Computed values

| Crystal | Symmetry | Method | V/N [Å³/atom] |
|---|---|---|---|
| BePt2Si3 | P-4m2, No. 115 | DFT-r2SCAN | 15 |
| In2Sn17 | C2 | DFT-r2SCAN | 37 |
| C3Ca2Li2O9 | R3, No. 146 | DFT-PBEsol | 11 |
| CaGe2Hg2 | I4/mmm, No. 139 | DFT-r2SCAN | 24 |
| Ba2TiPoO6 | R-3 | DFT-HSE06 | 15 |
| stannite Cu2MnS4Sn | - | r²SCAN+rVV10 | 20 |
| Ruddlesden-Popper Ca3O7Ti2 | - | DFT-r2SCAN | 12 |
| Li3O6SbZn2 | C2/m, No. 12 | DFT-r2SCAN | 10 |